α-quartz SiO2 in P3221, N on O's site, with the pure elements as reservoirs
functional: HSE06
remark: not checked against measurements
defect formation energy E^f for a mid-gap Fermi level: 5.21 eV
stable charge state q at midgap E_F: -1 e
defect formation energy ΔH_D,q (q = +1, E_F = E_V): 4.06 eV
defect formation energy ΔH_D,q (q = 0, E_F = E_V): 5.39 eV
defect formation energy ΔH_D,q (q = -1, E_F = E_V): 9.12 eV